Calculated properties

compound	space group	system	theory	remark	result
gamma-nickel orthosilicate	-	H_O defect, 12.5% H substitution	r2SCAN	doubtful: two programs disagree under PBEsol	calculated widest gap near the Fermi level 1.105 eV
Sr2ScBiO6	P2_1/c	Ba_Sr defect, sublattice concentration 1/8	HSE06	-	substitution energy 0.25 eV